svyatoslavite (Al2CaSi2O8)
functional: r2SCAN
remark: signs depend on the cell's orientation
electro-optic coefficient r32: -0.49 pm/V
electro-optic coefficient r61: 0.34 pm/V
electro-optic coefficient r22: 0.29 pm/V
electro-optic coefficient r43: -0.17 pm/V
electro-optic coefficient r52: -0.15 pm/V
electro-optic coefficient r63: -0.12 pm/V

sillenite-type Bi12SiO20
functional: r2SCAN
energy above the convex hull: 16 meV per atom
E_coh per atom: 4.15 eV per atom
D_calc: 8.68 g/cc
formation energy per atom including spin-orbit coupling: -1.298 eV per atom
observed: density 9.3 g/cm³ (sillenite)